Computed values

With r²SCAN, we obtain for Ni2V4O9(1-12) (space group #2) a work function φ of 4.39 eV.
With r²SCAN, we obtain for Lu3Co2Si3(021) (space group #63) a work function φ of 3.23 eV.
Calculations on the (11-1) surface of Nd5Ta2O12 (space group C2/m) with r²SCAN yield a work function φ of 2.48 eV.
With r²SCAN+rVV10, we obtain for Zr3Pd4(10-10) (space group #148) a work function φ of 3.83 eV.